DFT results

Q: What does PBE0-D3(BJ)/SMD//B3LYP-D4 give for the aqueous cleavage of the Zr-O bond of ZrF3-OZr(OH)3 (a cluster model of ZrO2) by OH⁻ (3 further explicit waters, etchant at 1 mol/L, hydrolysis) (remark: this method missed its lab check; the metal has fewer neighbors than in many solids, so may react far more easily than its film; the metal may hold too few waters; ωB97M-V's barriers on metals are below measured ones; forms with a further bridge, which can be much lower, were left out)?
A: The largest free energy barrier at 25 °C measured from the reactants or any preceding minimum is 56.5 kJ mol⁻¹ and the log₁₀(k_TST/s⁻¹) per bond (25 °C, [etchant] = 1 M) is 2.9.

Task: estimate the ωB97M-V/SMD//B3LYP-D4 result for the aqueous oxidation of the Zn-Se bond of Zn(OH)(H2O)2-SeH (a cluster model of ZnSe) by H2O2 (3 further explicit waters, etchant at 1 mol/L, an alternative to the lowest path found, multistep oxidation) (remark: this method missed its lab check; rough, as a constrained structure stands in for a saddle; probably too high, as this functional overestimates saddles with a long O-O bond; the metal has fewer neighbors than in many solids, so may react far more easily than its film; the metal may hold too few waters; ωB97M-V's barriers on metals are below measured ones).
Answer: largest free energy barrier at 25 °C measured from the reactants or any preceding minimum 118.7 kJ mol⁻¹

Task: estimate the ωB97M-V/C-PCM//B3LYP-D4 result for the aqueous cleavage of the Ge-Si bond of Ge(OH)-Si at a corner of a ten-atom cage cut from silicon and capped with H, as on a (111) face, with Si elsewhere (a cluster model of SiGe) by HF (3 extra explicit H2O, [etchant] = 1 M, direct, adduct-free alternative to the lowest pathway found) (remark: this method missed its lab check; rough, as a constrained structure stands in for a saddle; ωB97M-V's barriers for Ge and SiGe are far above those from measured etch rates).
Answer: largest free energy barrier at 25 °C measured from the reactants or any preceding minimum 161.2 kJ mol⁻¹

Q: What does ωB97M-V/SMD//B3LYP-D4 give for Si–O bond cleavage in SiF3-OSiH3 (a cluster model of SiO2) by OH⁻ in aqueous solution (1 extra explicit H2O, 1 M etchant, associative mechanism) (remark: this method missed its lab check; with so few waters the barrier may be far off)?
A: The largest free energy barrier at 25 °C measured from the reactants or any preceding minimum is 86.1 kJ mol⁻¹ and the log₁₀(k_TST/s⁻¹) per bond (25 °C, [etchant] = 1 M) is -2.3.

Task: estimate the r²SCAN-D4/SMD//B3LYP-D4 result for the aqueous cleavage of the Al-N bond of Al(OH)2(H2O)-NHAl(OH)2(H2O) (a cluster model of AlN) by HBr (3 further explicit waters, etchant at 1 mol/L, its parts already together, an alternative to the lowest path found, direct path with no adduct) (remark: this method missed its lab check; the metal has fewer neighbors than in many solids, so may react far more easily than its film; the metal may hold too few waters; ωB97M-V's barriers on metals are below measured ones; forms with a further bridge, which can be much lower, were left out).
Answer: largest free energy barrier at 25 °C measured from the reactants or any preceding minimum 76.0 kJ mol⁻¹

Task: estimate the ωB97M-V/C-PCM//B3LYP-D4 result for Ta–O bond cleavage in TaO(OH)2-OTaO(OH)2 (a cluster model of Ta2O5) by HF2⁻ in aqueous solution (2 extra explicit H2O, [etchant] = 1 M, incoming ligand coordinates to the metal first) (remark: this method missed its lab check; the metal has fewer neighbors than in many solids, so may react far more easily than its film; the metal may hold too few waters; ωB97M-V's barriers on metals are below measured ones; forms with a further bridge, which can be much lower, were left out).
Answer: largest free energy barrier at 25 °C measured from the reactants or any preceding minimum 89.4 kJ mol⁻¹ and log₁₀(k_TST/s⁻¹) per bond (25 °C, [etchant] = 1 M) -2.9

Task: estimate the r²SCAN-D4/SMD//B3LYP-D4 result for Al–N oxidation by Br2(aq) in AlN modeled as the Al(OH)2(H2O)-NH2 cluster (multistep oxidation in 1 M etchant with 3 extra explicit solvent waters) (remark: this method missed its lab check; the metal has fewer neighbors than in many solids, so may react far more easily than its film; the metal may hold too few waters; ωB97M-V's barriers on metals are below measured ones).
Answer: largest free energy barrier at 25 °C measured from the reactants or any preceding minimum 93.7 kJ mol⁻¹ and log₁₀(k_TST/s⁻¹) per bond (25 °C, [etchant] = 1 M) -3.6

Q: What does ωB97M-V/C-PCM//B3LYP-D4 give for peroxyacetic acid oxidation of the Si-Si bond in SiF3-Si(GeH3)3, a cluster model of SiGe, in water (with 3 more explicit water molecules and 1 mol dm⁻³ etchant, oxidation in more than one step, not the most favourable route found) (remark: this method missed its lab check)?
A: The largest free energy barrier at 25 °C measured from the reactants or any preceding minimum is 64.4 kJ mol⁻¹.

Task: estimate the ωB97M-V/C-PCM//B3LYP-D4 result for the aqueous cleavage of the Si-O bond of SiF-O at a corner of the cube Si8O12, whose other corners bear H (a cluster model of SiO2) by acid hydrolysis with H3O⁺ (explicit solvation by 3 further H2O, 1 mol dm⁻³ etchant, by an associative mechanism) (remark: this method missed its lab check; probably too high, as the hydronium must stay beside the bond).
Answer: largest free energy barrier at 25 °C measured from the reactants or any preceding minimum 110.2 kJ mol⁻¹ and log₁₀(k_TST/s⁻¹) per bond (25 °C, [etchant] = 1 M) -6.5

Task: estimate the ωB97M-V/SMD//B3LYP-D4 result for the aqueous oxidation of the Si-Sb bond of SiH2(OH)-SbH2 (a cluster model of antimony-doped silicon) by H2O2 with HCl (3 further explicit waters, etchant at 1 mol/L, its parts already together, multistep oxidation) (remark: this method missed its lab check; probably too high, as this functional overestimates saddles with a long O-O bond).
Answer: largest free energy barrier at 25 °C measured from the reactants or any preceding minimum 95.7 kJ mol⁻¹ and base-10 logarithm of the per-bond Eyring rate in s⁻¹ at 25 °C and a pre-associated etchant concentration of 1 mol L⁻¹ -4.0

Q: What does ωB97M-V/SMD//B3LYP-D4 give for Zr-O bond breaking by aqueous H2O2 in the Zr(OSiH3)2(OH)-OSiH3 cluster model of Zr silicate without splitting the etchant's O-O bond (3 extra explicit H2O, [etchant] = 1 M, incoming ligand coordinates to the metal first) (remark: this method missed its lab check; the metal has fewer neighbors than in many solids, so may react far more easily than its film; the metal may hold too few waters; ωB97M-V's barriers on metals are below measured ones; forms with a further bridge, which can be much lower, were left out)?
A: The largest free energy barrier at 25 °C measured from the reactants or any preceding minimum is 36.7 kJ mol⁻¹ and the log₁₀(k_TST/s⁻¹) per bond (25 °C, [etchant] = 1 M) is 6.4.

Q: What does ωB97M-V/SMD//B3LYP-D4 give for the aqueous cleavage of the Ge-Si bond of Ge(SiH3)2(OH)-SiH3 (a cluster model of SiGe) by water (helped by H3PO4) (3 further explicit waters, etchant at 1 mol/L, direct path with no adduct) (remark: this method missed its lab check; ωB97M-V's barriers for Ge and SiGe are far above those from measured etch rates)?
A: The largest free energy barrier at 25 °C measured from the reactants or any preceding minimum is 174.2 kJ mol⁻¹, the log₁₀(k_TST/s⁻¹) per bond (25 °C, [etchant] = 1 M) is -17.7 and the base-10 logarithm of the second-order rate constant per bond in L/(mol·s) from the Eyring equation at 25 °C and infinite dilution is -17.7.

Q: What does ωB97M-V/SMD//B3LYP-D4 give for the aqueous cleavage of the Si-O bond of Si(OSi(OH)3)F2-OSi(OH)3 (a cluster model of SiO2) by acid hydrolysis with H3O⁺ (explicit solvation by 3 further H2O, 1 mol dm⁻³ etchant, by an associative mechanism) (remark: this method missed its lab check; probably too high, as the hydronium must stay beside the bond)?
A: The largest free energy barrier at 25 °C measured from the reactants or any preceding minimum is 77.9 kJ mol⁻¹, the log₁₀(k_TST/s⁻¹) per bond (25 °C, [etchant] = 1 M) is -0.9 and the base-10 logarithm of the second-order rate constant per bond in L/(mol·s) from the Eyring equation at 25 °C and infinite dilution is -0.9.

Q: What does LC-ωPBE-D3(BJ)/SMD//B3LYP-D4 give for the reaction in water in which peracetic acid oxidizes the Si–Si bond of SiF3–SiH2SiH3 (a molecular model of silicon) (multistep oxidation in 1 M etchant with 3 extra explicit solvent waters) (remark: this method missed its lab check)?
A: The largest free energy barrier at 25 °C measured from the reactants or any preceding minimum is 63.0 kJ mol⁻¹ and the log₁₀(k_TST/s⁻¹) per bond (25 °C, [etchant] = 1 M) is 1.8.

Task: estimate the ωB97M-V/C-PCM//B3LYP-D4 result for the aqueous cleavage of the Si-O bond of Si(OH)3-OSi(OH)2F (a cluster model of SiO2) by water (helped by H3PO4) (3 further explicit waters, etchant at 1 mol/L, associative path) (remark: this method missed its lab check).
Answer: largest free energy barrier at 25 °C measured from the reactants or any preceding minimum 65.4 kJ mol⁻¹ and log₁₀(k_TST/s⁻¹) per bond (25 °C, [etchant] = 1 M) 1.3

Task: estimate the PBE0-D3(BJ)/SMD//B3LYP-D4 result for the oxidation of the Si–H bond in the silicon cluster model Si(SiH3)3–H by aqueous H2O2 (microsolvated by 6 additional waters, 1 mol/L etchant, concerted oxidation) (remark: this method missed its lab check).
Answer: largest free energy barrier at 25 °C measured from the reactants or any preceding minimum 131.4 kJ mol⁻¹ and log₁₀(k_TST/s⁻¹) per bond (25 °C, [etchant] = 1 M) -10.2